## C in Fd-3m, Sn on C's site next to interstitial C, charge -2, atom: Sn with 6 C at 1.91 to 2.46 Å, part of the defect
HSE06 ΔSCF on r2SCAN geometries results
remark: such values missed their lab check, which had only other elements; one k-point can split like atoms by about 0.3 eV
Sn 3d binding energy minus that of tin substituting for carbon in charge state 0: -2.58 eV